At the PBE+rVV10L level, a sheet of NbWS2Se2 shows a theoretical bandgap energy of 0.00 eV. At the r2SCAN meta-GGA level, Sn2CuAg [No. 164] shows a theoretical bandgap energy of 0.00 eV. At the TPSS level, Ge3Hf3N8 [P-6] (-3% biaxial strain in the (0001) plane, other dimensions held) shows an electron effective mass of 0.32 mₑ. At the DFT (PBE) level, GaYO3 [No. 167] shows a minimum optical phonon frequency ω_min at the Γ point (imaginary modes negative) of -127.5 cm-1. According to MACE-MPA-0 (machine-learned potential), tantalum pentoxide [No. 59] (remark: doubtful) has an energy per atom referenced to the Pmm2 structure of -42.10 meV/atom. According to GFN1-xTB (tight binding), Si7C6Ge [No. 160] (at 4 GPa) has an atomic volume of 12.6 Å³/atom. At the DFT (PBE) level, L12 Rh3Ti (on the lattice of TiPd3) shows an electronic density of states near the Fermi level (within about 0.2 eV) of 0.935 states/eV per atom and a mean Fermi speed of 3.969 10⁵ m/s. At the DFT (PBE) level, γ''-iron mononitride (+1.6% uniaxial strain along [110], other dimensions held) shows an electronic density of states near the Fermi level (within about 0.2 eV) of 0.665 states/eV per atom, a mean Fermi speed of 3.600 10⁵ m/s, a total energy per atom referenced to zero strain of 2.741 meV/atom and a tension-positive uniaxial stress of 6.239 GPa. At the PBE+D3 level, beta-quartz silica (+1% uniaxial strain along [0001], other dimensions held) shows a total energy per atom referenced to zero strain of 0.823 meV/atom and a tension-positive uniaxial stress of 1.906 GPa. According to DFT (PBEsol), PtMnAs [No. 216] has a B0 of 141 GPa. According to DFT-LDA, PtCo5Fe4 [No. 65] (-0.5% uniaxial strain along [001]) has an electronic density of states near the Fermi level (within about 0.2 eV) of 1.052 states/eV per atom, a spin polarization P close to the Fermi level of -62.55 % and a maximum site-projected spin moment of 2.612 μB. According to PBE0@PBE, hexagonal barium chloride (-3% uniaxial strain along [0001]) has a theoretical bandgap energy of 6.44 eV.